SrMg2PtGa [I4mm], (100) surface, 4.4 Å film; SevenNet-0 (machine-learned potential); surface energy γ: 0.6 J/m^2
PtMo [P4/mmm], (101) surface plane, slab thickness = 9.0 Å; LDA (remark: doubtful: it includes the strain energy of another functional's geometry); surface energy γ: 2.6 J/m^2
PtPdGe [P63mc], (10-10) surface plane, slab thickness = 7.1 Å; r²SCAN; surface energy γ: 1.7 J/m^2
Pt2Ta [Cmcm], (001) surface plane, slab thickness = 11.8 Å; HSE06 (remark: doubtful: it includes the strain energy of another functional's geometry); surface energy γ: 2.0 J/m^2
Al4RhRu3 [P4/mmm], (110) surface plane, slab thickness = 10.5 Å; PBEsol; surface energy γ: 2.5 J/m^2
AgRhMg6 [I4/mmm], (100) surface plane, slab thickness = 6.8 Å; sX-LDA (remark: doubtful: it includes the strain energy of another functional's geometry); surface energy γ: 1.0 J/m^2
tantalum(IV) oxide [P21/c], (001) surface plane, slab thickness = 5.1 Å; SG4 (remark: doubtful: it includes the strain energy of another functional's geometry); surface energy γ: 0.9 J/m^2
ordered Ba0.5Ca0.5Au [Fm-3m], (110) surface plane, slab thickness = 10.7 Å; HSE06 (remark: doubtful: it includes the strain energy of another functional's geometry); surface energy γ: 0.3 J/m^2
ScAsSe [Pnma], (001) surface plane, slab thickness = 9.0 Å; HSE06; surface energy γ: 0.6 J/m^2
KRbS [Pnma], (001) surface plane, slab thickness = 9.4 Å; PBEsol; surface energy γ: 0.3 J/m^2
Mn2WSi [Fm-3m], (110) surface plane, slab thickness = 8.1 Å; r²SCAN (remark: doubtful: it includes the strain energy of another functional's geometry); surface energy γ: 2.6 J/m^2
Fe5Pt3PdNi [P4mm], (110) surface, 5.6 Å film; r²SCAN; surface energy γ: 2.2 J/m^2
ThNa2As2 [P-3m1], (10-11) surface plane, slab thickness = 10.3 Å; MACE-MPA-0 (machine-learned potential); surface energy γ: 1.1 J/m^2
Pd2Te3 [P-3m1], (10-10) surface plane, slab thickness = 14.2 Å; r²SCAN; surface energy γ: 0.4 J/m^2
GaCuTi4N2 [P-6m2], (11-20) surface plane, slab thickness = 7.4 Å; BEEF-vdW (remark: doubtful: it includes the strain energy of another functional's geometry); surface energy γ: 2.0 J/m^2
CoFe4 [Fmmm], (010) surface plane, slab thickness = 4.0 Å; HSE06 (remark: doubtful: it includes the strain energy of another functional's geometry); surface energy γ: 2.3 J/m^2
AgYSrSe3 [P21/m], (100) surface plane, slab thickness = 8.0 Å; r²SCAN; surface energy γ: 0.8 J/m^2
IrRuSc2 [Fm-3m], (110) surface plane, slab thickness = 4.5 Å; r²SCAN; surface energy γ: 2.1 J/m^2
AuO [C2/c], (001) surface plane, slab thickness = 5.1 Å; LDA (remark: doubtful: it includes the strain energy of another functional's geometry); surface energy γ: 1.2 J/m^2
Sn2RuLa6 [P-62m], (10-10) surface plane, slab thickness = 21.8 Å; HSE06 (remark: doubtful: it includes the strain energy of another functional's geometry); surface energy γ: 0.8 J/m^2
Cd4S3Te [R3m], (11-20) surface, 10.6 Å film; PBEsol; surface energy γ: 0.3 J/m^2
AgMgCl3 [R-3], (11-20) surface plane, slab thickness = 13.0 Å; SOGGA (remark: doubtful: it includes the strain energy of another functional's geometry); surface energy γ: 0.2 J/m^2
Bi2RuNaO6 [P21/c], (001) surface plane, slab thickness = 4.0 Å; r²SCAN (remark: not the ground state); surface energy γ: 0.8 J/m^2
Nb4HfN5 [I4/m], (100) surface plane, slab thickness = 10.5 Å; HSE06 (remark: doubtful: it includes the strain energy of another functional's geometry); surface energy γ: 1.8 J/m^2
CdRbGeAs2 [P-1], (110) surface plane, slab thickness = 12.5 Å; PBEsol; surface energy γ: 0.3 J/m^2
Pd3K2Te4 [Fmmm], (110) surface plane, slab thickness = 11.4 Å; PET-MAD-S 1.6 (machine-learned potential); surface energy γ: 0.6 J/m^2
Mg5AgSn4 [P4/mmm], (110) surface, 9.4 Å film; r²SCAN; surface energy γ: 0.5 J/m^2
Ag4NiSc5 [P4/mmm], (110) surface plane, slab thickness = 4.6 Å; PBEsol; surface energy γ: 1.2 J/m^2
IrPTe [P213], (001) surface plane, slab thickness = 6.0 Å; PET-OMAD-S (machine-learned potential); surface energy γ: 1.1 J/m^2
Ni2Ti3Zr2 [C2/m], (010) surface plane, slab thickness = 9.7 Å; r2SCAN+rVV10; surface energy γ: 2.3 J/m^2
Al3Cu2Ag3 [R3m], (11-20) surface plane, slab thickness = 4.2 Å; EAM (force field); surface energy γ: 1.2 J/m^2
Bi3Sb2Te2 [C2/m], (110) surface, 8.5 Å film; r²SCAN; surface energy γ: 0.3 J/m^2